Ca2AgZn16 intermetallic (No. 160) was studied in r2SCAN, where its elastic tensor component C11 equals 141 GPa, its elastic tensor component C12 equals 51.6 GPa, its elastic tensor component C13 equals 46.4 GPa, its elastic tensor component C33 equals 155 GPa, its elastic tensor component C44 equals 35.9 GPa and its elastic tensor component C14 equals -2.4 GPa. SrAg2GeS4 (No. 23) was studied in r2SCAN, where its elastic tensor component C11 equals 109 GPa, its elastic tensor component C12 equals 45.8 GPa, its elastic tensor component C13 equals 37.9 GPa, its elastic tensor component C22 equals 57.4 GPa, its elastic tensor component C23 equals 32.2 GPa and its elastic tensor component C33 equals 58.2 GPa. barium bismuth fluoride (BaBiF5) (No. 15) was studied in r2SCAN, where its bulk modulus equals 71 GPa. Within r2SCAN+rVV10 shifted to the HSE06 gap, UBrCl4 (No. 2) is found to have a calculated excess of the optical onset over the energy gap of 0.52 eV, a direct-transition absorption onset at α = 10 × 10⁴ cm⁻¹ of 3.57 eV, an α_dir(589 nm) of 0.00 per μm and a theoretical maximum power conversion efficiency of a 0.5 μm thick solar cell from direct absorption of 3.3 %. Within r2SCAN, La2MgCoAl intermetallic (No. 123) is found to have a colour parameter L* of 80, a CIELAB red-green coordinate a* of -2, a CIELAB b* of 2 and a C* of 2. Within r2SCAN, Ti5CoZn4 intermetallic (No. 123) is found to have an average Bader charge of Ti of 1.12 e, an average Bader charge of Co of -1.34 e and an average Bader charge of Zn of -1.07 e. Y4Mg3Fe2 intermetallic (No. 10) was studied in r2SCAN, where its orbital-resolved DOS at EF for Y 4d (eV⁻¹ per Y atom) equals 1.00 and its orbital-resolved DOS at EF for Fe 3d (eV⁻¹ per Fe atom) equals 0.42. Within r2SCAN+rVV10, BaCeAgSe3 (Cmcm) is found to have a formation energy of -1.82 eV/atom. Ag2ZnAl (P4/mmm) was studied in r2SCAN, where its interband imaginary permittivity ε″ at 3 eV equals 13 and its interband imaginary permittivity ε″ at 5 eV equals 2.2. Within r2SCAN, G-La2Si2O7 (P21/c) is found to have a ratio of bulk modulus to shear modulus of 2.14, a compressional wave velocity of 5.52 km/s, a transverse sound velocity of 2.96 km/s, an average acoustic velocity of 3.31 km/s, a Debye temperature (ΘD) of 405 K and a minimum phonon thermal conductivity of 1.1 W m⁻¹ K⁻¹. titanium niobium carbide (Ti5NbC6) (No. 12) was studied in r2SCAN, where its ħω_p equals 4.62 eV, its Fermi velocity vF (rms) equals 6.70 ×10⁵ m/s, its product of electrical resistivity ρ and carrier mean free path λ equals 15.6 ×10⁻¹⁶ Ω m², its lowest free-carrier plasma energy equals 4.54 eV, its maximum plasma frequency equals 4.69 eV and its ρλ product along the best axis equals 15.1 ×10⁻¹⁶ Ω m². FrCoP (C2/m) was studied in HSE06, where its calculated electronic band gap equals 0.00 eV. indium chromium fluoride (InCrF3) (No. 12) was studied in HSE06, where its calculated smallest direct gap equals 1.60 eV. Within r2SCAN, Ta7Nb intermetallic (No. 139) is found to have an unscreened Drude plasma frequency ħω_p of 7.99 eV, a lowest of the three principal unscreened plasma energies of 7.61 eV, a first (lowest) plasmon energy of 21.70 eV, a LSPR quality factor −ε′/ε″ (λ = 633 nm) of 0.60, a solar absorptance αs (opaque) of 32 % and a T_lum (film thickness 10 nm) of 44 %. C30H24O4P2 (P-1) was studied in r2SCAN+rVV10, where its me* equals 15.00 m_0. Ca3WN3 (P63/m) was studied in r2SCAN, where its number of electrons in occupied 5d states per W atom equals 4.0, its tungsten 5d band centre (filled states only, Fermi level at zero) equals -4.61 eV, its number of electrons in occupied 2p states per N atom equals 4.4 and its nitrogen 2p band centre (filled states only, Fermi level at zero) equals -4.43 eV. Ru2TaSn intermetallic (No. 139) was studied in r2SCAN, where its number of electrons in occupied 5p states per Sn atom equals 2.7 and its tin 5p band centre (filled states only, Fermi level at zero) equals -5.03 eV. HfRuIr6 intermetallic (No. 123) was studied in r2SCAN, where its calculated electronic band gap equals 0.00 eV. RbCuZrSe2S (Cmcm) was studied in r2SCAN, where its electron mass parallel to the a-axis equals 0.26 m_0, its electron effective mass along the b axis equals 6.2 m_0 and its electron effective mass me* along the c direction equals 6.7 m_0. YSc2Cu4Ge2Si2 (No. 71) was studied in r2SCAN, where its shear modulus equals 83.2 GPa, its Young's modulus (Y) equals 202 GPa, its Poisson's ratio equals 0.22, its theoretical density equals 6.05 g cm⁻³, its bulk modulus B equals 119 GPa and its universal anisotropy index (5G_V/GR + KV/KR − 6) equals 0.09. Within r2SCAN, RbLuP2O7 (No. 14) is found to have a volume per atom of 15.7 Å^3/atom. Within r2SCAN, MgAg6Zn intermetallic (No. 123) is found to have a resistivity–mean free path product along the worst axis of 10.0 ×10⁻¹⁶ Ω m². Within r2SCAN+rVV10, C13H18N2O7 (P1) is found to have a bulk modulus of 16 GPa. SrSn2O3 (Pcca) was studied in r2SCAN, where its r2SCAN band gap before spin-orbit correction equals 2.34 eV.